| Formula | Space group | Case | expt. | Method | Calculated band gap [eV] |
|---|---|---|---|---|---|
| CuCaN | P4_2/mmc | - | - | r2SCAN | 0.5 |
| Y2BaTe4 | I-42d | - | - | r2SCAN+rVV10 | 1.4 |
| V7Si16 | F222 | - | - | r2SCAN | 0.0 |
| Ti12O25 | Cm | - | - | HSE06 | 3.9 |
| Ca9Zn(AsO4)6(O2) | P1 | - | - | r2SCAN+rVV10 | 3.0 |
| Lu8O11 | P1 | - | - | HSE06 | 1.3 |
| Cm3NbO7 | C222_1 | - | - | HSE06 | 3.6 |
| Nb2Sr6O11 | P1 | - | - | HSE06 | 4.1 |
| cadmium thiogallate (Ga2CdS4) | - | - | band gap 3.44 eV (298 K, direct; nature of gap disputed, absorption) | GW (G0W0@r2SCAN) | 3.8 |
| Ag3PTe4 | Pmn2_1 | - | - | HSE06 | 0.6 |
| Ti5AlGeSi8 | Amm2 | - | - | r2SCAN | 0.0 |
| CuCd2GaS4 | P2 | start: HSE06 | - | GW (G0W0@HSE06) | 1.3 |
| In4MgON4 | Cmc2_1 | - | - | HSE06 | 1.0 |
| K2TeO3 | P-3 | - | - | r2SCAN+rVV10 | 3.8 |
| Te3S2O15 | C2/c | - | - | HSE06 | 2.1 |
| NaBiSe2 | I41/amd | - | - | HSE06 with spin-orbit coupling | 0.1 |
| InGa2Sb3 | Cmc21 | - | - | r2SCANh | 0.7 |
| Sn2GaBiO8 | Immm | - | - | HSE06 | 1.5 |
| Cs3SbO4 | Pmmn | - | - | HSE06 | 4.6 |
| Li3La2As3 | P63/mcm | - | - | HSE06 | 0.9 |
| Lu2C | R-3m | - | - | r2SCAN+D4 | 0.0 |
| olivine-type Mg2GeS4 | - | - | - | r2SCAN | 2.8 |
| Ag3K2Cs7As2I6 | R-3m | - | - | HSE06 | 2.1 |
| Zn4P6ON12 | I-43m | - | - | HSE06 | 4.6 |
| SnBeAg2S4 | I-42m | - | - | r2SCAN | 0.8 |
| Mo2ThO8 | P2_1/c | - | - | HSE06 | 5.1 |
| In2K | Imma | - | - | r2SCAN+rVV10 | 0.0 |
| CuCa2Si3 | P6/mmm | - | - | r2SCAN | 0.0 |
| Ir4Ni2Sr2KGe2Si2As2 | I4/mmm | - | - | r2SCAN | 0.0 |
| ordered ZrSe0.5S1.5 | Imm2 | - | - | HSE06 | 0.9 |
| Sn4Co3Sc9 | Pm-3m | - | - | r2SCAN | 0.0 |
| AlSc3Mn2Mg2Li4O12 | C2 | - | - | r2SCAN+U | 2.9 |